Simulation summary

trigonal Hg2MgSeTe2 (P3m1, no. 156) was studied in r²SCAN, where its volume equals 32.5 Å³/atom.
A 2D sheet of Mo2S2SeTe (biaxially strained in plane by +2.4%) was studied in G0W0+BSE, where its binding energy of the lowest direct exciton equals 0.457 eV and its energy of the lowest bright exciton equals 1.642 eV.
tetragonal Ta3Ni2 (I4/mmm, no. 139) was studied in PBEsol, where its volume equals 14.8 Å³/atom.
Ba3LaAu4 (P4/mmm) was studied in r²SCAN, where its energy of formation equals -0.80 eV/atom.
Within SevenNet-l3i5 (machine-learned potential), FeCo3 (I4/mmm) is found to have a volume of 10.8 Å³/atom.
Within TASK, trigonal TaSn2SSe5 (P3m1, no. 156) (-1.5% (0001) biaxial strain) is found to have a calculated band gap of 0.00 eV.
hexagonal TiPt2CoGe2 (P-6m2, no. 187) was studied in MACE-MPA-0 (machine-learned potential), where its lowest optical phonon at the zone centre (negative if imaginary) equals -48.07 cm⁻¹.
monoclinic C2H8MgN2O4Te2 (P21/c, no. 14) (at 8 gigapascals) was studied in r2SCAN+D3(BJ), where its calculated band gap equals 2.41 eV.